Calculated properties

Compound, Symmetry, Theory, Crystal density [g/cm³], E_hull (compound itself excluded from the hull) [meV per atom], Cohesive energy per atom [eV/atom]
NaLi3Zn2I8, "P-4, tetragonal", r2SCAN+rVV10, 3.90, 30, 2.55